compound	system	theory	remark	result
clean TiN(100)	reaction Ru(tmm)(CO)3 → Ru(tmm)(CO)2* + CO* (Ru(tmm)(CO)3 = tricarbonyl(trimethylenemethane)ruthenium), surface cell area 1.16 nm²	RPBE//r2SCAN+rVV10	not checked against measurements	reaction energy from the separated reactants to the adsorbed products, with the surface annealed 0.81 eV
m-HfO2(-111) surface with mixed hydroxylation, 2.3 bridging and 2.3 terminal OH per nm²	reaction O-H* + O-Hf(OH)3* → (O)2Hf(OH)2* + H2O (condensation; following O-H* + HfCl4 → O-HfCl3* + HCl and then O-HfCl3* + H2O → O-HfCl2(OH)* + HCl and then O-HfCl2(OH)* + H2O → O-HfCl(OH)2* + HCl and then O-HfCl(OH)2* + H2O → O-Hf(OH)3* + HCl; the grafted Hf is bonded to two O and one OH of the surface), 1.31 nm² supercell	transition-state theory on HSE06-D3(BJ)//r2SCAN+rVV10	not checked against measurements; the products lie above the transition state	log10 k (k in s⁻¹) at 100 °C 1.2; log10 k (k in s⁻¹) at 200 °C 3.6; log10 k (k in s⁻¹) at 300 °C 5.2; log10 k (k in s⁻¹) at 400 °C 6.3
Cl_O defect in a-In-Ga-O (In/Ga = 2/1)	EF = E_CBM, μ referenced to ½Cl2 and ½O2	r2SCAN	a learned potential made the glass; not checked against measurements; some sites trap no further electrons	σ(E_f) over sites, q = +1 0.32 eV
an O vacancy with added Cl near the interface of amorphous SiO2 on amorphous InGaZnO4	0.7 Å into the amorphous InGaZnO4 from interface 2	HISS	one site in one model; a lower structure may be missing; not checked against measurements	energy change on passivation, atoms exchanged with Cl2 molecules, Fermi level at midgap of amorphous InGaZnO4 (negative if exothermic) 0.38 eV; DFT reaction energy of HCl passivation with 1/2 H2 by-product, EF at mid-gap in amorphous InGaZnO4 (negative values exothermic) 1.40 eV
gas-phase reaction cyclo[C(CH(CH3)2)CH2CH2CH(CH3)CH2CH] → cyclo[C(CHCH3)CH2CH2CH(CH3)CH2CH] + CH3	-	rev-vdW-DF2//PBE0-D3(BJ)	-	reaction enthalpy ΔrH at T = 298 K 297.0 kJ/mol
loss of H from cyclo[C(C(C)(CH2))CCHC(CH2)CHCH]* to the surface, giving cyclo[C(C(C)(CH2))CCC(CH2)CHCH]* + H*, on Ru(10-15)	-	rev-vdW-DF2	not checked against measurements	energy change of the surface reaction, each species adsorbed on its own -0.21 eV
bare GaAs(110)	reaction SiMe3(NMe2) → SiMe3* + NMe2* (dissociative adsorption), 1.35 nm² cell	rev-vdW-DF2//r2SCAN+rVV10	r2SCAN+rVV10 missed its lab check on barriers	activation barrier from the adsorbed state 1.27 eV; energy of the transition state above the separated reactants 0.46 eV; energy barrier of the reverse step 0.82 eV; overall activation energy, largest rise from any state to a later one 1.27 eV
am-Al2O3 with a surface OH concentration of 7.2 per nm²	C atom (bonded to H and 2 C) of intact adsorbed hexafluoroacetylacetone (enol), θ = 0.90 nm⁻²	PBEsol ΔSCF on r2SCAN+rVV10 geometries	not checked against measurements; one small patch, and a learned potential made the glass; the surface is metastable, as it has a lower form; less sure, as electrons probably drifted into a level that the hole pulls down	ΔBE(C 1s) vs. C bonded to H and 2 C in Hhfac(g) -1.34 eV